Computed values

Compound & System & Theory & Remark & Surface distortion energy [eV] & Adsorbate contribution to the deformation energy [eV] & E_int between the deformed adsorbate and surface [eV] & Nonlocal vdW term of the adsorption energy [eV] \\
\hline
BuPO3H2 adsorbed on amorphous SiO2 with 2.1 OSiMe3 and 2.1 OH per nm² & undissociated, 0.69 molecules/nm² & r2SCAN+rVV10 & one small patch, and a learned potential made the glass; the surface is metastable, as it has a lower form & 0.35 & 0.11 & -1.94 & -0.54 \\